compound; symmetry; system; functional; lattice thermal conductivity along the c axis at room temperature (BTE, r2SCAN+U) [W m⁻¹ K⁻¹]
Cu3GeTa3O11; R-3c; temperature: 300; r²SCAN+U; 2.87